{"formula": "chd adsorbed on Al/Ru-terminated RuAl(110)", "case": "chd: 1,3-cyclohexadiene", "xc": "rev-vdW-DF2", "remark": "this method missed its lab check on binding energies", "harmonic free energy of adsorption at 10 Pa and 200 °C [eV]": -0.78, "harmonic free energy of adsorption at 10 Pa and 300 °C [eV]": -0.51, "harmonic free energy of adsorption at 10 Pa and 400 °C [eV]": -0.23}
{"formula": "atomic Br adsorbed on Al-terminated D023-ZrAl3(110)", "xc": "optB88-vdW//rev-vdW-DF2", "remark": "the same calculation in rev-vdW-DF2 missed its lab check on binding energies", "harmonic free energy of adsorption at 10 Pa and 200 °C [eV]": -2.64, "harmonic free energy of adsorption at 10 Pa and 300 °C [eV]": -2.43, "harmonic free energy of adsorption at 10 Pa and 400 °C [eV]": -2.23}
{"formula": "H2O on the Al-terminated (10-11) surface of Ni2Al3", "xc": "rev-vdW-DF2", "remark": "this method missed its lab check on binding energies", "harmonic free energy of adsorption at 10 Pa and 200 °C [eV]": 0.34, "harmonic free energy of adsorption at 10 Pa and 300 °C [eV]": 0.56, "harmonic free energy of adsorption at 10 Pa and 400 °C [eV]": 0.77}